RuIr3O8 (Cmmm, #65) by PBE => density of states within about 0.4 eV of the Fermi level 0.495 states/eV per atom
TiSnPtSe6 (Cm, #8), sheet, 1 monolayer by PBE+D3(BJ) => electron affinity 4.83 eV
ordered Zr0.5Ti0.5S (P4mm, #99), (110) slab, film thickness 9.8 Å by RPBE => work function 3.07 eV
MoGaSi (P3212, #153) by PET-OMAD-S (machine-learned potential) => formation energy -0.39 eV/atom
TiC (P63/mmc, #194), neutral C-site vacancy, carbon-rich, 32 atoms/cell by r2SCAN => formation energy 1.96 eV
InGa2Al3P6 (Cm), neutral Al vacancy (site 3 of 3), 36-atom cell by PBE+D3 => net spin moment of the cell 1 μB, largest spin moment on one atom 0.323 μB
ordered Zr0.25Ti0.75Si2 (C222, #21), neutral Si-site vacancy (site 1 of 3), 24-atom supercell by PBEsol => density of states within about 0.4 eV of the Fermi level 0.511 states/eV per atom
rutile-type CrO2, (100) slab, film thickness 8.8 Å by PBEsol => net magnetic moment 0.67 μB/atom
PbSn5O6 (P4mm), Bi substituting for Sn (site 2 of 5), 10% Bi by rev-vdW-DF2 => lattice constant a 3.868 Å, lattice constant c 14.35 Å, mean distance from the doped site to its 4 nearest neighbours 2.243 Å, change in volume per atom -2.650 %
Cu3Zn (P-6m2, #187) by PBE => lattice constant a 2.612 Å, lattice constant c 8.412 Å, density 8.556 g/cm³, mean distance to the nearest neighbour 2.571 Å, mean distance from Cu to its 12 nearest neighbours 2.595 Å
GaAsP2Se6 (R3, #146), sheet, 1 monolayer by PET-OMAD-S (machine-learned potential) (remark: doubtful: it includes the strain energy of another functional's geometry) => formation energy -0.05 eV/atom
ordered Hf0.5Zr0.5SiO4 (I-4m2, #119), neutral Zr antisite on the Si site (site 1 of 2), 36-atom cell, μi = μi(pure element) by PBE (remark: doubtful: it includes the strain energy of another functional's geometry) => formation energy 1.81 eV
IrPtCoAl3 (P4mm, #99), (110) slab, film thickness 4.1 Å by PBE (remark: doubtful: it includes the strain energy of another functional's geometry) => surface energy 1.99 J/m2
CaF2 (Fm-3m), neutral F vacancy, 24-atom cell, Ca-rich by PET-OMat-S+D3(BJ) (machine-learned potential) => formation energy 0.92 eV
Cs2TiPCl (P-6m2, #187), (11-20) slab, film thickness 6.4 Å by PBEsol => electron affinity 2.62 eV
Zn6Se3Te2S (P1, #1) by Stillinger-Weber (force field) => volume 22.9 Å³/atom